DFT results

compound; space group; system; theory; remark; result
As2Ga3N; Imm2, orthorhombic; -; DFT (PBEsol); -; volume 18 Å³ per atom
OsSe2; Pa-3, cubic; point defect Os_Se^0, cell size N_atoms = 24; rev-vdW-DF2; doubtful; density of states within about 0.4 eV of the Fermi level 0.256 states/eV per atom
AlAs4In5Sb2; C222, orthorhombic; -; DFT (PBEsol); -; volume 29 Å³ per atom
CoNiSi4; Pmmn, orthorhombic; -; DFT (PBE); -; density of states within about 0.4 eV of the Fermi level 0.189 states/eV per atom